First-principles data

4H-SiC (P63mc), As on Si's site next to vanadium (V, which isn't a vacancy) on Si's site, on the hexagonal site of Si and the quasi-cubic site of Si, net spin 0 μB at charge +2 and 1 μB at charge +1 by HSE (remark: the pair isn't bound at some charges; such barriers missed their lab check, and real ones can be far lower) => classical activation energy for hole capture at charge +1, from the CC diagram 0.04 eV, nonradiative hole capture barrier in the Marcus approximation, charge state +1 before capture 0.04 eV
cubic diamond (carbon), gold at a substitutional site (AuC), M_tot = 2 μ_B at q = -1, M_tot = 1 μ_B at q = -2 by r²SCAN (remark: the carrier changes its orbital on the way; from an extrapolated curve; such barriers missed their lab check, and real ones can be far lower) => classical thermal barrier for electron capture from the 1D configuration-coordinate model, starting charge state -1 0.02 eV
bixbyite In2O3 (Ia-3), interstitial F next to interstitial H, net spin 1 μB at charge +1 and 0 μB at charge 0 by HSE (remark: the host also self-traps holes; from an extrapolated curve; such barriers missed their lab check, and real ones can be far lower) => classical activation energy for hole capture at charge 0, from the CC diagram 0.08 eV, nonradiative hole capture barrier in the Marcus approximation, charge state 0 before capture 0.10 eV
HfO₂ (hafnium oxide) (No. 29), carbon-for-oxygen substitution (CO), O site type: 4 × Hf at mean 2.18 Å, spin polarization 0 μB at q = +4 and 1 μB at q = +3, metastable minimum used for q = +4 by r²SCAN (remark: it has rearranged away from the named sites; from an extrapolated curve; such barriers missed their lab check, and real ones can be far lower) => classical thermal barrier for electron capture from the 1D configuration-coordinate model, starting charge state +4 1.00 eV
zinc-blende GaAs (F-43m), Ga on As's site, net spin 0 μB at charge 0 and 1 μB at charge -1 by r²SCAN (remark: the spin is unsure; such barriers missed their lab check, and real ones can be far lower) => classical thermal barrier for electron capture from the 1D configuration-coordinate model, starting charge state 0 0.37 eV, Marcus electron-capture barrier, q = 0 0.99 eV, nonradiative hole capture barrier in the Marcus approximation, charge state -1 before capture 0.06 eV
zinc-blende Si₀.₅Ge₀.₅, oxygen-vacancy pair (Oᵢ–v(Ge)), alloy with ordered site occupancy, spin-only moment 0 μ_B at charge state 0, 1 μ_B at charge state -1, higher-energy metastable configuration at charge state -1 by DD-r²SCAN (remark: from an extrapolated curve; such barriers missed their lab check, and real ones can be far lower) => classical thermal barrier for electron capture from the 1D configuration-coordinate model, starting charge state 0 0.25 eV, classical activation energy for hole capture at charge -1, from the CC diagram 0.94 eV
α-quartz SiO2 (P3221), C on Si's site next to a vacancy of O, net spin 0 μB at charge 0 and 1 μB at charge -1, in a metastable form at charge 0 by DD-r²SCAN (remark: it has rearranged away from the named sites; such barriers missed their lab check, and real ones can be far lower) => classical thermal barrier for electron capture from the 1D configuration-coordinate model, starting charge state 0 0.65 eV, Marcus electron-capture barrier, q = 0 0.62 eV
rutile SnO2 (P42/mnm), Cr on Sn's site, net spin 1 μB at charge +1 and 2 μB at charge 0 by DD-r²SCAN (remark: the spin is unsure; such barriers missed their lab check, and real ones can be far lower) => classical thermal barrier for electron capture from the 1D configuration-coordinate model, starting charge state +1 1.34 eV, Marcus electron-capture barrier, q = +1 2.05 eV, classical activation energy for hole capture at charge 0, from the CC diagram 0.01 eV, nonradiative hole capture barrier in the Marcus approximation, charge state 0 before capture 0.02 eV
β-Si3N4 (P63/m), B on Si's site next to C on N's site, on the N site with 3 Si neighbours at a mean 1.73 Å, net spin 0 μB at charge +2 and 1 μB at charge +1 by HISS (remark: such barriers missed their lab check, and real ones can be far lower) => classical activation energy for hole capture at charge +1, from the CC diagram 0.18 eV, nonradiative hole capture barrier in the Marcus approximation, charge state +1 before capture 0.19 eV
InGaZnO₄ (IGZO) (No. 10), fluorine-fluorine pair (Fᵢ–F(O)), cation-ordered model, O sublattice site surrounded by 2 Ga + 2 Zn at 1.99 Å on average, spin moment 2 μB at charge +2 and 1 μB at charge +1, higher-energy local minimum at charge +1 by DD-r²SCAN (remark: from an extrapolated curve; such barriers missed their lab check, and real ones can be far lower) => classical thermal barrier for electron capture from the 1D configuration-coordinate model, starting charge state +2 0.84 eV, Marcus electron-capture barrier, q = +2 0.81 eV, classical activation energy for hole capture at charge +1, from the CC diagram 0.05 eV, nonradiative hole capture barrier in the Marcus approximation, charge state +1 before capture 0.05 eV
GaN (gallium nitride), vacancy-beryllium pair (VGa–BeGa), M_tot = 2 μ_B at q = -2, M_tot = 1 μ_B at q = -3 by DD-r²SCAN (remark: the pair isn't bound at some charges; such barriers missed their lab check, and real ones can be far lower) => classical thermal barrier for electron capture from the 1D configuration-coordinate model, starting charge state -2 0.12 eV, Marcus electron-capture barrier, q = -2 0.15 eV, nonradiative hole capture barrier in the Marcus approximation, charge state -3 before capture 1.30 eV
rhombohedral LaAlO3 (R-3c), Sb on Al's site, net spin 0 μB at charge +2 and 1 μB at charge +1 by r²SCAN (remark: one charge is never the lowest (negative U); such barriers missed their lab check, and real ones can be far lower) => classical activation energy for hole capture at charge +1, from the CC diagram 1.35 eV
wurtzite AlN (P63mc), Mn on Al's site, net spin 2 μB at charge +2 and 3 μB at charge +1 by HSE (remark: such barriers missed their lab check, and real ones can be far lower) => classical activation energy for hole capture at charge +1, from the CC diagram 0.00 eV, nonradiative hole capture barrier in the Marcus approximation, charge state +1 before capture 0.00 eV
β-Ga2O3 (C2/m), Al on Ga's site next to a vacancy of O, on the Ga site with 6 O neighbours at a mean 2.00 Å and the O site with 3 Ga neighbours at a mean 1.87 Å, net spin 1 μB at charge +1 and 0 μB at charge 0, in a metastable form at charge +1 by DD-r²SCAN (remark: one charge is never the lowest (negative U); the pair isn't bound at some charges; from an extrapolated curve; such barriers missed their lab check, and real ones can be far lower) => classical thermal barrier for electron capture from the 1D configuration-coordinate model, starting charge state +1 0.27 eV
ZnO (zinc oxide), iridium-for-zinc substitution (IrZn), M_tot = 2 μ_B at q = +1, M_tot = 3 μ_B at q = 0 by HISS (remark: a lower electronic state was found; one vibration describes it poorly; such barriers missed their lab check, and real ones can be far lower) => classical thermal barrier for electron capture from the 1D configuration-coordinate model, starting charge state +1 0.53 eV
MgO (magnesium oxide), silver-for-magnesium substitution (AgMg), M_tot = 1 μ_B at q = +2, M_tot = 2 μ_B at q = +1 by DD-r²SCAN (remark: the carrier changes its orbital on the way; from an extrapolated curve; such barriers missed their lab check, and real ones can be far lower) => classical activation energy for hole capture at charge +1, from the CC diagram 0.01 eV
rutile titanium dioxide (No. 136), osmium-for-titanium substitution (OsTi), M_tot = 3 μ_B at q = +1, M_tot = 2 μ_B at q = 0 by DD-r²SCAN (remark: the carrier changes its orbital on the way; depends on the cell's size; the host also self-traps holes; such barriers missed their lab check, and real ones can be far lower) => classical activation energy for hole capture at charge 0, from the CC diagram 0.61 eV, nonradiative hole capture barrier in the Marcus approximation, charge state 0 before capture 0.68 eV
θ-Al2O3 (C2/m), vacancy of Al, on the Al site with 4 O neighbours at a mean 1.77 Å, net spin 1 μB at charge -2 and 0 μB at charge -3 by r²SCAN (remark: an unsure charge correction; such barriers missed their lab check, and real ones can be far lower) => classical thermal barrier for electron capture from the 1D configuration-coordinate model, starting charge state -2 1.24 eV, Marcus electron-capture barrier, q = -2 1.76 eV, nonradiative hole capture barrier in the Marcus approximation, charge state -3 before capture 0.04 eV
tetragonal strontium titanate (No. 140), mercury-for-titanium substitution (HgTi), μ_tot(q = 0) = 0 μB, μ_tot(q = -1) = 1 μB, q = 0 in a metastable atomic configuration by HISS (remark: one charge is never the lowest (negative U); depends on the cell's size; may include a distortion of the host itself; such barriers missed their lab check, and real ones can be far lower) => classical thermal barrier for electron capture from the 1D configuration-coordinate model, starting charge state 0 0.27 eV, Marcus electron-capture barrier, q = 0 0.34 eV, classical activation energy for hole capture at charge -1, from the CC diagram 0.01 eV, nonradiative hole capture barrier in the Marcus approximation, charge state -1 before capture 0.00 eV
ZnTe (zinc telluride), tin-for-zinc substitution (SnZn), M_tot = 0 μ_B at q = +2, M_tot = 1 μ_B at q = +1 by HSE (remark: from an extrapolated curve; such barriers missed their lab check, and real ones can be far lower) => classical thermal barrier for electron capture from the 1D configuration-coordinate model, starting charge state +2 1.08 eV
zinc-blende ZnS (F-43m), N on S's site, net spin 1 μB at charge 0 and 0 μB at charge -1 by DD-r²SCAN (remark: one vibration describes it poorly; from an extrapolated curve; such barriers missed their lab check, and real ones can be far lower) => classical activation energy for hole capture at charge -1, from the CC diagram 0.00 eV
alpha-quartz GeO2 (P3121), Mg on Ge's site, net spin 4 μB at charge +2 and 3 μB at charge +1, in a metastable form at charge +2 and +1 by r²SCAN (remark: the same atoms are lower as another defect; one charge would lose its carrier to a band; such barriers missed their lab check, and real ones can be far lower) => classical activation energy for hole capture at charge +1, from the CC diagram 0.43 eV
monoclinic zirconia, iridium-for-zirconium substitution (IrZr), M_tot = 1 μ_B at q = 0, M_tot = 0 μ_B at q = -1 by HSE (remark: such barriers missed their lab check, and real ones can be far lower) => classical thermal barrier for electron capture from the 1D configuration-coordinate model, starting charge state 0 1.14 eV, Marcus electron-capture barrier, q = 0 1.07 eV
Si (silicon), silicon-aluminum pair (Siᵢ–Al(Si)), M_tot = 1 μ_B at q = +2, M_tot = 0 μ_B at q = +1 by DD-r²SCAN (remark: it has rearranged away from the named sites; such barriers missed their lab check, and real ones can be far lower) => classical activation energy for hole capture at charge +1, from the CC diagram 0.80 eV, nonradiative hole capture barrier in the Marcus approximation, charge state +1 before capture 0.93 eV
hexagonal La2O3 (P-3m1), Sn on La's site, net spin 1 μB at charge 0 and 0 μB at charge -1 by HISS (remark: one charge is never the lowest (negative U); the host also self-traps holes; such barriers missed their lab check, and real ones can be far lower) => classical activation energy for hole capture at charge -1, from the CC diagram 0.86 eV, nonradiative hole capture barrier in the Marcus approximation, charge state -1 before capture 0.64 eV
ordered Hf₀.₅Zr₀.₅O₂ (No. 7), hydrogen-carbon pair (Hᵢ–C(O)), O site, 2 Hf + 2 Zr neighbours at a mean 2.19 Å, net moment 1 μB at charge -2 and 0 μB at charge -3, metastable form at charge -2 by DD-r²SCAN (remark: one charge is never the lowest (negative U); the host also self-traps holes; from an extrapolated curve; such barriers missed their lab check, and real ones can be far lower) => classical activation energy for hole capture at charge -3, from the CC diagram 1.83 eV
hafnon (hafnium silicate), silicon antisite on the hafnium site (SiHf), M_tot = 2 μ_B at q = +2, M_tot = 1 μ_B at q = +1 by r²SCAN (remark: the same atoms are lower as another defect; one charge would lose its carrier to a band; from an extrapolated curve; such barriers missed their lab check, and real ones can be far lower) => classical activation energy for hole capture at charge +1, from the CC diagram 0.32 eV, nonradiative hole capture barrier in the Marcus approximation, charge state +1 before capture 0.32 eV
cubic yttrium oxide, silicon-for-yttrium substitution (SiY), Y site, CN = 6 (O), d_avg = 2.28 Å, M = 0 μB (q = +1), 1 μB (q = 0) by HSE (remark: one charge is never the lowest (negative U); the carrier changes its orbital on the way; from an extrapolated curve; such barriers missed their lab check, and real ones can be far lower) => classical thermal barrier for electron capture from the 1D configuration-coordinate model, starting charge state +1 0.03 eV
GaP (gallium phosphide), gallium antisite on the phosphorus site (GaP), M_tot = 1 μ_B at q = -1, M_tot = 0 μ_B at q = -2 by HISS (remark: such barriers missed their lab check, and real ones can be far lower) => classical thermal barrier for electron capture from the 1D configuration-coordinate model, starting charge state -1 0.41 eV, Marcus electron-capture barrier, q = -1 0.49 eV, nonradiative hole capture barrier in the Marcus approximation, charge state -2 before capture 0.91 eV
cubic boron nitride, nitrogen antisite on the boron site (NB), M_tot = 0 μ_B at q = 0, M_tot = 1 μ_B at q = -1 by HSE (remark: a lower electronic state was found; such barriers missed their lab check, and real ones can be far lower) => classical thermal barrier for electron capture from the 1D configuration-coordinate model, starting charge state 0 0.29 eV